r2SCAN+rVV10 predicts that the reaction Zr-O + NH3 → Zr-NH2 + H-O of one molecule with one Zr-O bond in Zr2Al2O7 (amorphous) (at one 2.17 Å bond picked as typical, with the attacked Zr bonded to 8 O, and the leaving O to 1 Al and 2 Zr at angles of 97° and 112° to the bond, before the molecule comes) (remark: a learned potential made the glass) has a q_Bader(attacked Zr) of 2.66 e and a net Bader charge on the departing O of -1.43 e.